{"compound": "bare Ta(110) surface", "system": "Si atom (in F3Si; bonded to 3 F, and to Ta of the surface) of reacted SiF4 (split into F3Si (on Ta) and F (on Ta)), coverage 0.81 per nm²", "method": "PBEsol ΔSCF on r2SCAN+rVV10 geometries", "remark": "not checked against measurements; other products may be lower", "core-level Si 2p3/2 binding-energy shift (relative to Si bonded to 4 F in gaseous SiF4, after adding the adsorbate-free surface's work function) [eV]": -5.02}
{"compound": "Al2O3(0001) (α phase, clean surface)", "system": "Si atom (in C6H16NSi; bonded to 2 H and N, and to 2 O of the surface) of the adsorbed product of the step SiH3* → SiH2* + H* (earlier: SiH3(NiPr2) dissociates at its bond to NiPr2), coverage 0.73 per nm²", "method": "HSE06 ΔSCF on r2SCAN+rVV10 geometries", "remark": "not checked against measurements; the product may have lower forms", "core-level Si 2p3/2 binding-energy shift (relative to Si bonded to 3 H and N in gaseous SiH3(NiPr2)) [eV]": -0.15}
{"compound": "(OH + H)/Ge(100)-(2×1) (one pair per dimer, all OH on one side of the row)", "system": "Si atom (in ClH2Si; bonded to 2 H and Cl, and to O of the surface) of the adsorbed product of the step O-H* + SiH2Cl2 → O-SiH2Cl* + HCl, coverage 0.78 per nm²", "method": "PBEsol ΔSCF on r2SCAN+rVV10 geometries", "remark": "not checked against measurements; the product may have lower forms", "core-level Si 2p3/2 binding-energy shift (relative to Si bonded to 2 H and 2 Cl in gaseous SiH2Cl2) [eV]": -2.23}
{"compound": "bare Cu(100) surface", "system": "Si atom (in Cl3Si; bonded to 3 Cl, and to Cu of the surface) of reacted SiCl4 (split into Cl3Si (on Cu) and Cl (on Cu)), coverage 0.99 per nm²", "method": "PBEsol ΔSCF on r2SCAN+rVV10 geometries", "remark": "not checked against measurements; other products may be lower", "core-level Si 2p3/2 binding-energy shift (relative to Si bonded to 4 Cl in gaseous SiCl4, after adding the adsorbate-free surface's work function) [eV]": -3.80}
{"compound": "α-cristobalite SiO2(101) surface with 4.9 single silanol groups per nm²", "system": "Si atom (in C4H12NO3Si; bonded to H, O and N, and to O of the surface) of the adsorbed product of the step O-SiH2(NEt2)* + O3 → O-SiH(NEt2)(OOOH)* (earlier: SiH2(NEt2)2 binds at O-H and loses NEt2 as HNEt2), coverage 0.61 per nm²", "method": "PBEsol ΔSCF on r2SCAN+rVV10 geometries", "remark": "not checked against measurements; the product may have lower forms", "core-level Si 2p3/2 binding-energy shift (relative to Si bonded to 2 H and 2 N in gaseous SiH2(NEt2)2) [eV]": 1.66}
{"compound": "clean (0001) surface of hexagonal La2O3", "system": "Si atom (in C3H9Si; bonded to 3 C, and to O of the surface) of reacted SiMe3Cl (split into C3H9Si (on O) and Cl (on La)), coverage 0.83 per nm²", "method": "PBEsol ΔSCF on r2SCAN+rVV10 geometries", "remark": "not checked against measurements; other products may be lower; a little less sure, as it converged slowly", "core-level Si 2p3/2 binding-energy shift (relative to Si bonded to 3 C and Cl in gaseous SiMe3Cl) [eV]": -1.47}
{"compound": "Si(111), with one H on each top Si atom", "system": "Si atom (in SiH3; bonded to 3 H, and to Si of the surface) of reacted SiH2 (turned into SiH3 (with H from the slab, on Si)), coverage 0.87 per nm²", "method": "HSE06 ΔSCF on r2SCAN+rVV10 geometries", "remark": "not checked against measurements; other products may be lower", "core-level Si 2p3/2 binding-energy shift (relative to Si bonded to 2 H in gaseous SiH2) [eV]": -3.47}
{"compound": "bare W(110) surface", "system": "Si atom (bonded to N and 3 C) of intact adsorbed trimethyl(pyrrolidino)silane, coverage 0.88 per nm²", "method": "RPBE ΔSCF on r2SCAN+rVV10 geometries", "remark": "not checked against measurements; the hole is probably overscreened in this small cell", "core-level Si 2p3/2 binding-energy shift (relative to Si bonded to N and 3 C in gaseous SiMe3(NC4H8), after adding the adsorbate-free surface's work function) [eV]": 0.29}
{"compound": "β-Ga2O3 (010) surface without adsorbates", "system": "Si atom (bonded to 2 N and 2 C) of intact adsorbed SiMe2(NMe2)2, coverage 0.73 per nm²", "method": "PBEsol ΔSCF on r2SCAN+rVV10 geometries", "remark": "not checked against measurements; the surface is metastable, as it has a lower form; at best metastable, as a reacted form is lower", "core-level Si 2p3/2 binding-energy shift (relative to Si bonded to 2 N and 2 C in gaseous SiMe2(NMe2)2) [eV]": 2.07}
{"compound": "OH-terminated m-ZrO2(-111) (4.5 bridging OH nm⁻²)", "system": "Si atom (bonded to 2 H and 2 Cl, and to 2 O of the surface) of intact adsorbed SiH2Cl2, coverage 0.75 per nm²", "method": "r2SCAN ΔSCF on r2SCAN+rVV10 geometries", "remark": "not checked against measurements; at best metastable, as a reacted form is lower; a bond of the surface opens", "core-level Si 2p3/2 binding-energy shift (relative to Si bonded to 2 H and 2 Cl in gaseous SiH2Cl2) [eV]": -2.58, "initial-state part of the Si 2p3/2 shift (relative to Si bonded to 2 H and 2 Cl in gaseous SiH2Cl2) [eV]": -0.84, "final-state (screening) part of the Si 2p3/2 shift (relative to Si bonded to 2 H and 2 Cl in gaseous SiH2Cl2) [eV]": -1.74}
{"compound": "bare (10-10) facet of hexagonal wurtzite ZnO", "system": "Si atom (in Cl3Si; bonded to 3 Cl, and to Zn of the surface) of the adsorbed product of the step SiCl3* → SiCl2* + Cl* (earlier: Si2Cl6 dissociates at its bond to SiCl3; SiCl3 = trichlorosilyl), coverage 0.75 per nm²", "method": "r2SCAN ΔSCF on r2SCAN+rVV10 geometries", "remark": "not checked against measurements; the product may have lower forms", "core-level Si 2p3/2 binding-energy shift (relative to Si bonded to 3 Cl and Si in gaseous Si2Cl6) [eV]": -2.12, "initial-state part of the Si 2p3/2 shift (relative to Si bonded to 3 Cl and Si in gaseous Si2Cl6) [eV]": -0.99, "final-state (screening) part of the Si 2p3/2 shift (relative to Si bonded to 3 Cl and Si in gaseous Si2Cl6) [eV]": -1.13}
{"compound": "β-Si3N4(0001) with 6.0 NH2 and 6.0 NH per nm²", "system": "Si atom (in Cl2H3N2Si; bonded to N and 2 Cl, and to N of the surface) of the adsorbed product of the step N-SiCl3* + N2H4 → N-SiCl2(NHNH2)* + HCl (earlier: SiCl4 binds at N-H and loses Cl as HCl), coverage 0.67 per nm²", "method": "HSE06 ΔSCF on r2SCAN+rVV10 geometries", "remark": "not checked against measurements; the product may have lower forms", "core-level Si 2p3/2 binding-energy shift (relative to Si bonded to 4 Cl in gaseous SiCl4) [eV]": -3.49}